Calculated properties

crystal, system, functional, remark, result
amorphous As2Se3, "one N2 molecule, at one cell's bottleneck, centred 2.17 Å from the nearest atom of the undisturbed glass, closest contact N to As 2.96 Å", transition-state theory on r²SCAN+rVV10, "not checked against measurements; a learned potential made the glass; one of the path's saddles is unconfirmed, so the barrier may be too low; a lower path may be missing; the top is approximate, as no saddle converged; uncertain by an order of magnitude or more; a real film may be far more permeable", decimal logarithm of the permeability P (mol m⁻¹ s⁻¹ Pa⁻¹) of that simulation cell in the dilute-gas limit at 25 °C -31.6; decimal logarithm of the permeability P (mol m⁻¹ s⁻¹ Pa⁻¹) of that simulation cell in the dilute-gas limit at 200 °C -25.4; decimal logarithm of the permeability P (mol m⁻¹ s⁻¹ Pa⁻¹) of that simulation cell in the dilute-gas limit at 400 °C -22.1
reaction CoCp(CO)2(g) + 5/2 HCHO(g) → Co(s) + 5/2 C2H2(g) + 9/2 CO(g) + 5/2 H2(g), -, optB88-vdW//rev-vdW-DF2, "this method missed its lab check, putting depositions too far uphill", "reaction energy without zero-point or thermal corrections 7.69 eV; Gibbs reaction energy at 200 °C, all gases at 1 bar each 2.80 eV; Gibbs reaction energy at 300 °C, all gases at 1 bar each 1.94 eV; Gibbs reaction energy at 400 °C, all gases at 1 bar each 1.07 eV"
the aqueous cleavage of the Mo-O bond of MoO2(OH)-OMoO2OH (a cluster model of MoO3) by H3PO4, "1 further explicit water, etchant at 1 mol/L, a path on which the metal first binds the new group", ωB97M-V/SMD//B3LYP-D4, "this method missed its lab check; the metal has fewer neighbors than in many solids, so may react far more easily than its film; the metal may hold too few waters; ωB97M-V's barriers on metals are below measured ones; forms with a further bridge, which can be much lower, were left out", "Gibbs free energy of activation ΔG‡ at 25 °C for the greatest climb from the reactants or any previously reached minimum 40.4 kJ/mol; log10 k (Eyring, per bond, k in s⁻¹, 25 °C, 1 M etchant) 5.7"
product complex of the gas-phase protolysis Rh(EtCp)(chd) + HCl → Rh(chd)Cl + EtCpH, "singlet; EtCpH: 1-ethylcyclopentadiene, chd: 1,3-cyclohexadiene", ωB97X-D3(BJ), -, "entropy minus the summed entropies of the isolated reactants, all at 1 bar and 298 K -156.7 J/(mol K); q_Hirshfeld (first reactant fragment) 0.32 e"